Calculated properties

rVV10 run on S2Se4SnZr2 (space group P3m1) (remark: doubtful: the gap is so narrow that the bands may be inverted) finished: conduction-band effective mass = 0.47 m₀
PBEsol run on AlBa4GaIn2O10 (space group Imm2) finished: conduction-band effective mass = 0.28 m₀
GFN1-xTB (tight binding) run on B4N3P (space group Cm) (remark: doubtful) finished: conduction-band effective mass = 0.98 m₀
PBEsol run on Al2GaPSb2 (space group Imm2) finished: conduction-band effective mass = 0.18 m₀
AM05 run on ordered Cd0.25Zn0.75O (space group Amm2) finished: conduction-band effective mass = 0.11 m₀
HSE06 run on LiTiPtIn (space group F-43m) finished: conduction-band effective mass = 2.20 m₀
PBEsol run on CaO6SiTe (space group P312) finished: conduction-band effective mass = 0.54 m₀
PBEsol run on HNaTe (space group C2) finished: conduction-band effective mass = 0.42 m₀